First-principles data

1. pyrite iridium dioxide, Se dopant on an O site, 1 in 16: hybrid DFT (HSE06) substitution energy 2.68 eV
2. CsTlZn2Sb2 (P-3m1), (11-20) surface, 11.3 Å film: hybrid DFT (HSE06) computed lowest direct band-gap energy E_dir 0.979 eV
3. SbAsTe₃ (C2/m, No. 12), free-standing 2D crystal, 1 layer: optB86b-vdW ionization energy 4.82 eV
4. Ag₃Cu (P6̄m2, No. 187), Zn dopant on a Cu site, 1 in 9: DFT-PBEsol substitution energy -0.46 eV